According to DFT (r2SCAN), Cr$_{5}$CsS$_{8}$ (C2/m, monoclinic) has a bulk/shear modulus ratio of 1.60, a speed of longitudinal sound waves of 5.43 km s⁻¹, a shear sound velocity of 3.17 km s⁻¹, a mean acoustic wave velocity of 3.52 km s⁻¹, a Debye temp. of 391 K and a minimum lattice thermal conductivity of 0.91 W/m-K. At the DFT (r2SCAN) level, InMn$_{5}$Rh$_{6}$ (Immm, orthorhombic) shows a ρ × λ (worst axis) of 38.3 ×10⁻¹⁶ Ω m².